When La4Ba (space group I4/mmm, tetragonal) is calculated with r²SCAN+SOC, the density of states within about 0.2 eV of the Fermi level is 1.492 states/eV per atom.
When a thin (001)-oriented layer of Cu5Pt6Sb (about 12 Å thick (on the ordered crystal's own axes), with Au for the outermost Cu) is calculated with HSE12, the density of states within about 0.2 eV of the Fermi level is 0.275 states/eV per atom.
When the (100) surface of Pd8Al2Sb (space group C2/m) (19.8 Å film) is calculated with optB88-vdW, the density of states within about 0.2 eV of the Fermi level is 0.424 states/eV per atom.
When a thin (10-10)-oriented layer of Sn3NiRu2Sc3 (about 13 Å thick (on the ordered crystal's own axes), with Ti for the outermost Sc) is calculated with DFT-PBEsol, the density of states within about 0.2 eV of the Fermi level is 0.658 states/eV per atom.
When V6Ga2C (space group I4/mmm) is calculated with DFT-HSE06, the density of states within about 0.2 eV of the Fermi level is 0.590 states/eV per atom.
When AuY5Se4 (space group I4/m, tetragonal) is calculated with N12, the density of states within about 0.2 eV of the Fermi level is 0.365 states/eV per atom.
We ran DFT (LDA) on TaCs2Br6 (0001) (space group P-3m1, trigonal) (18.8 Å film) and found that its density of states within about 0.2 eV of the Fermi level is 1.102 states/eV per atom.
When InPdPtCa (110) (space group F-43m, cubic) (4.7 Å film) is calculated with DFT-r2SCAN (remark: doubtful), the density of states within about 0.2 eV of the Fermi level is 0.302 states/eV per atom.
We ran DFT-PBEsol on PdPtMg4Ge2 (11-20) (space group P-6m2, hexagonal) (6.6 Å film) and found that its density of states within about 0.2 eV of the Fermi level is 0.444 states/eV per atom.
When the (010) surface of Y2IrNi (space group Amm2) (5.8 Å film) is calculated with MGGAC, the density of states within about 0.2 eV of the Fermi level is 0.901 states/eV per atom.
When WTaN2 (space group Cmc21, orthorhombic) is calculated with DFT (LDA), the density of states within about 0.2 eV of the Fermi level is 0.421 states/eV per atom.
We ran DFT-PBEsol on GaCuPdIr (110) (space group F-43m, cubic) (8.4 Å film) and found that its density of states within about 0.2 eV of the Fermi level is 0.578 states/eV per atom.
We ran DFT-HSE06 on Mg3PtPd2 (space group P4/mmm) and found that its density of states within about 0.2 eV of the Fermi level is 0.183 states/eV per atom.
When the (101) surface of Ta4PtNi (space group P4/mcc) (3.9 Å film) is calculated with r²SCAN+rVV10, the density of states within about 0.2 eV of the Fermi level is 1.104 states/eV per atom.
When Fe3C-type Pt3Si (100) (11.0 Å film) is calculated with DFT-r2SCAN, the density of states within about 0.2 eV of the Fermi level is 0.422 states/eV per atom.
When In2PdSc (110) (space group C2/m, monoclinic) (4.5 Å film) is calculated with DFT-PBEsol (remark: doubtful), the density of states within about 0.2 eV of the Fermi level is 0.726 states/eV per atom.